Simulation summary

C54-type TiSi$_{2}$(001), clean and reconstructed, after S adsorption at 3.8 nm⁻², reaction S(g) → S(surface), simulation cell with a 1.57 nm² cross-section parallel to the surface
functional: rev-vdW-DF2//r²SCAN+rVV10
remark: not checked against measurements; a rebuilt layer, which a real surface needn't reach
mean reaction energy (from zero up to this coverage): -5.21 eV